{"compound": "IrCoAl4", "space_group": "P4/mmm", "method": "MACE-MPA-0 (machine-learned potential)", "ΔEf [eV per atom]": -0.6}
{"compound": "MgZnO2", "space_group": "Pmn21", "method": "r2SCAN", "remark": "doubtful: it includes the strain energy of another functional's geometry", "ΔEf [eV per atom]": -2.3}
{"compound": "As5In6P", "space_group": "P3m1", "method": "r2SCAN+D3(BJ)-ATM", "ΔEf [eV per atom]": -0.4}
{"compound": "Br3Cl3Cs2Pb2", "space_group": "P4mm", "method": "PBEsol", "ΔEf [eV per atom]": -1.5}
{"compound": "hexagonal InNi2", "space_group": "P6_3/mmc", "method": "MACE-MPA-0 (machine-learned potential)", "ΔEf [eV per atom]": 0.0}
{"compound": "titanium(III) nitride", "space_group": "P6_3/mmc", "measured": "TiN (fcc metal lattice, Fm-3m): formation enthalpy -337.9 kJ/mol (298 K)", "method": "MACE-MPA-0 (machine-learned potential)", "ΔEf [eV per atom]": -1.7}
{"compound": "Co3Ni5Sn4Ti4", "space_group": "P-43m", "method": "SevenNet-0 (machine-learned potential)", "ΔEf [eV per atom]": -0.4}
{"compound": "NbO4W", "space_group": "Cmmm", "method": "PBE", "ΔEf [eV per atom]": -2.2}